GaSb:C (F-43m, [C] = 1.1×10²¹ cm⁻³, 6.25% of the Ga sublattice) (regular array of uncharged dopant atoms, r2SCAN+rVV10-optimized cell of the undoped host, spin-orbit effects omitted) was studied in LAK on r2SCAN geometries (remark: not checked against measurements; its carriers are neither clearly free nor bound), where its position of the L conduction-band minimum relative to E$_c$ before doping equals 0.132 eV and its conduction valley offset ΔE$_Δ$ from the band edge at k/k$_X$ = 0.81 in the undoped crystal equals 0.467 eV.

ZnTe (F-43m) at a substitutional Cl doping level of 2.8×10²⁰ cm⁻³ (Te-site dopant fraction x = 1.56%) (regular array of uncharged dopant atoms, r2SCAN+rVV10-optimized cell of the undoped host, spin-orbit effects omitted) was studied in TASK on r2SCAN geometries (remark: not checked against measurements), where its position of the L conduction-band minimum relative to E$_c$ before doping equals 0.262 eV and its Δ(E$_L$ − E$_c$) of the L conduction valley on doping equals 0.218 eV.

SiGe (F-43m) with Mg on 6.25% of the Ge sites (1.5×10²¹ cm⁻³) (ordered alloy, periodic array of neutral dopants, at the undoped r2SCAN lattice, no spin-orbit coupling) was studied in r2SCAN (remark: not checked against measurements), where its position of the L conduction-band minimum relative to E$_c$ before doping equals 0.421 eV.

GaP (F-43m) at a substitutional C doping level of 7.7×10²⁰ cm⁻³ (Ga-site dopant fraction x = 3.12%) (periodic charge-neutral doping, pristine r2SCAN lattice constants, SOC not included) was studied in TASK on r2SCAN geometries (remark: not checked against measurements), where its position of the L conduction-band minimum relative to E$_c$ before doping equals 0.232 eV and its conduction band energy at the Γ point with respect to the CBM in the pristine host equals 0.797 eV.

Within TASK on r2SCAN geometries, AlSb:Te (F-43m, [Te] = 1.1×10²¹ cm⁻³, 6.25% of the Sb sublattice) (regular array of uncharged dopant atoms, r2SCAN+rVV10-optimized cell of the undoped host, spin-orbit effects omitted) (remark: not checked against measurements) is found to have a position of the L conduction-band minimum relative to E$_c$ before doping of 0.373 eV, a Δ(E$_L$ − E$_c$) of the L conduction valley on doping of -0.006 eV, a conduction band energy at the Γ point with respect to the CBM in the pristine host of 0.956 eV and a doping-induced shift of the Γ valley relative to the conduction band edge of -0.116 eV.

GaP:Cd (F-43m, [Cd] = 1.5×10²¹ cm⁻³, 6.25% of the Ga sublattice) (periodic charge-neutral doping, pristine r2SCAN lattice constants, SOC not included) was studied in HSE06 on r2SCAN geometries (remark: not checked against measurements), where its position of the L conduction-band minimum relative to E$_c$ before doping equals 0.238 eV, its Δ(E$_L$ − E$_c$) of the L conduction valley on doping equals -0.035 eV, its conduction band energy at the Γ point with respect to the CBM in the pristine host equals 0.505 eV and its doping-induced shift of the Γ valley relative to the conduction band edge equals -0.007 eV.

Within r2SCAN, GaP (F-43m) at a substitutional Sn doping level of 7.7×10²⁰ cm⁻³ (Ga-site dopant fraction x = 3.12%) (periodic charge-neutral doping, pristine r2SCAN lattice constants, SOC not included) (remark: not checked against measurements) is found to have a position of the L conduction-band minimum relative to E$_c$ before doping of 0.184 eV, a Δ(E$_L$ − E$_c$) of the L conduction valley on doping of 0.013 eV, a conduction band energy at the Γ point with respect to the CBM in the pristine host of 0.486 eV and a doping-induced shift of the Γ valley relative to the conduction band edge of 0.005 eV.

Within LAK on r2SCAN geometries, SiGe (F-43m) with Be on 3.12% of the Si sites (7.3×10²⁰ cm⁻³) (ordered alloy, periodic array of neutral dopants, at the undoped r2SCAN lattice, no spin-orbit coupling) (remark: not checked against measurements) is found to have a position of the L conduction-band minimum relative to E$_c$ before doping of 0.451 eV and a Δ(E$_L$ − E$_c$) of the L conduction valley on doping of 0.010 eV.

GaP:C (F-43m, [C] = 1.5×10²¹ cm⁻³, 6.25% of the P sublattice) (periodic charge-neutral doping, pristine r2SCAN lattice constants, SOC not included) was studied in LAK on r2SCAN geometries (remark: not checked against measurements), where its position of the L conduction-band minimum relative to E$_c$ before doping equals 0.234 eV, its Δ(E$_L$ − E$_c$) of the L conduction valley on doping equals -0.066 eV and its conduction band energy at the Γ point with respect to the CBM in the pristine host equals 0.657 eV.

GaAs (F-43m) with F on 6.25% of the As sites (1.4×10²¹ cm⁻³) (periodic impurities in the neutral charge state, lattice vectors from r2SCAN before doping, defect point group C$_{2v}$, SOC off) was studied in r2SCAN (remark: not checked against measurements; the host is distorted throughout the cell), where its position of the L conduction-band minimum relative to E$_c$ before doping equals 0.411 eV and its Δ(E$_L$ − E$_c$) of the L conduction valley on doping equals -0.215 eV.

ZnTe (F-43m) with Na on 3.12% of the Zn sites (5.6×10²⁰ cm⁻³) (periodic array of neutral dopants, at the undoped r2SCAN+rVV10 lattice, no spin-orbit coupling) was studied in r2SCAN (remark: not checked against measurements), where its position of the L conduction-band minimum relative to E$_c$ before doping equals 0.355 eV and its Δ(E$_L$ − E$_c$) of the L conduction valley on doping equals 0.005 eV.

Within LAK on r2SCAN geometries, GaAs (F-43m) at a substitutional P doping level of 6.9×10²⁰ cm⁻³ (As-site dopant fraction x = 3.12%) (periodic charge-neutral doping, pristine r2SCAN lattice constants, SOC not included) (remark: not checked against measurements) is found to have a position of the L conduction-band minimum relative to E$_c$ before doping of 0.269 eV and a Δ(E$_L$ − E$_c$) of the L conduction valley on doping of -0.002 eV.

AlSb (F-43m) at a substitutional Si doping level of 2.7×10²⁰ cm⁻³ (Sb-site dopant fraction x = 1.56%) (regular array of uncharged dopant atoms, r2SCAN+rVV10-optimized cell of the undoped host, spin-orbit effects omitted) was studied in r2SCAN (remark: not checked against measurements), where its position of the L conduction-band minimum relative to E$_c$ before doping equals 0.229 eV, its Δ(E$_L$ − E$_c$) of the L conduction valley on doping equals -0.001 eV, its conduction band energy at the Γ point with respect to the CBM in the pristine host equals 0.626 eV and its doping-induced shift of the Γ valley relative to the conduction band edge equals -0.002 eV.

Within r2SCAN, GaP (F-43m) at a substitutional Si doping level of 3.9×10²⁰ cm⁻³ (Ga-site dopant fraction x = 1.56%) (periodic charge-neutral doping, pristine r2SCAN lattice constants, SOC not included) (remark: not checked against measurements) is found to have a position of the L conduction-band minimum relative to E$_c$ before doping of 0.184 eV, a Δ(E$_L$ − E$_c$) of the L conduction valley on doping of 0.015 eV, a conduction band energy at the Γ point with respect to the CBM in the pristine host of 0.486 eV and a doping-induced shift of the Γ valley relative to the conduction band edge of -0.003 eV.